DFT results

r²SCAN gives InBAlAs3(100) (space group Imm2) (d_slab = 9.6 Å) a WF of 4.65 eV.
GGA-PBEsol predicts that ScNbC2(11-20) (space group R-3m) (d_slab = 9.5 Å) has a WF of 3.52 eV.
GGA-PBEsol predicts that CdHgSSe(11-20) (space group P3m1) (d_slab = 6.5 Å) has an E_vac − E_CBM of 4.40 eV.
GGA-PBEsol predicts that SrMgHfTiO6 (space group Pmmm) has an average bond length from Mg to its 12 closest atoms of 2.792 Å.
MACE-MPA-0 (machine-learned potential) gives a neutral O-site vacancy (site 4 of 7) in K3B2Ta2NbO12 (space group Amm2) (relative to the pure elements, supercell of 40 atoms) a formation energy of 5.02 eV.
GGA-PBEsol predicts that AgCuSn(100) (space group I4/mmm) (d_slab = 8.2 Å) has a surface energy per unit area of 0.96 J/m2.
GGA-PBEsol predicts that an Ag substitutional on Pb (site 2 of 2) in Pb2HfTiO6 (space group R3m) (Ag doping level: 12.5%) has a cell parameter a of 5.645 Å, a lattice parameter c of 13.88 Å, a mean dopant-site bond length (CN = 3) of 2.502 Å and a per-atom volume change ΔV/V0 of -2.586 %.
r²SCAN gives a W substitutional on Ti in MAX-phase Ti2AlN (1 of 16 replaced) a density of states within about 0.4 eV of the Fermi energy of 0.410 states/eV per atom.
DFT-LDA gives ScGeSbTe4 (space group R3m) a density of states within about 0.4 eV of the Fermi energy of 0.124 states/eV per atom.
GGA-PBEsol predicts that MgPb3(11-20) (space group P-6m2) (d_slab = 3.5 Å) (remark: doubtful: it includes the strain energy of another functional's geometry) has a surface energy per unit area of 0.51 J/m2.
PET-OMat-S+D3(BJ) (machine-learned potential) gives a Sn substitutional on Ga (next to 1 Ga and 3 Se) in In2Ga2SSe3 (space group P3m1) (1 of 8 replaced) a substitutional energy of 0.80 eV.
DFT-LDA predicts that LiMg2Sn (space group Cm) has an atomic volume of 20.6 Å^3/atom.